Computed values

HSE06+SOC predicts that p-type carriers in Tl3VS4 (thallium vanadium sulfide) in #217 has a Seebeck coefficient at 600 K and a carrier concentration of 1e+18 cm⁻³ of 812 uV/K, a Seebeck coefficient at 600 K and a carrier concentration of 1e+19 cm⁻³ of 614 uV/K, a Seebeck coefficient at 600 K and a carrier concentration of 1e+20 cm⁻³ of 416 uV/K and a Seebeck coefficient at 600 K and a carrier concentration of 1e+21 cm⁻³ of 220 uV/K.